DFT results

We ran PBEsol on HSE06 geometries on As on O's site in wurtzite ZnO (P63mc) (charge 0, spin 1/2, about Cs symmetry, nucleus: Zn with 3 O at 1.96 to 1.98 Å and 1 As at 2.35 Å, 2.35 Å from the atom with the most spin) and found that its quadrupole coupling eQVzz/h of ⁶⁷Zn is 17.7 MHz and its net spin on the atom (in its Voronoi cell) is 0.049 electrons.